First-principles data

compound & symmetry & case & method & WF [eV] & experiment \\
\hline
rock-salt titanium nitride & Fm$\bar{3}$m, cubic & (001) surface, 6.3 Å thick layer & PBEsol & 2.9 & TiN (Fm-3m): work function = 3.74 eV (approximate value) \\